Computed values

DFT-HSE06 run on yttrium copper antimonide Y3Cu3Sb4 [I-43d], P substitutional on Sb, 1 in 16 finished: substitution energy = 0.12 eV